DFT results

Q: What does DFT-LDA give for perovskite KNbO3 (stress-free, space group R3m, pseudocubic axes a ≤ b ≤ c) (remark: not checked against measurements; the cell is polar, so this may be a frozen ferroelectric's response; one mode may be slightly unstable)?
A: The point-charge polarization with formal ionic charges is 19.8 μC cm⁻².